Computed values

* Ir(CO) on the (100) surface of iridium: rev-vdW-DF2 minimum Ir-Ir bond length between adsorbate and surface 2.59 Å, Ir–C bond distance in the adsorbate 1.86 Å, C–O bond distance in the adsorbate 1.16 Å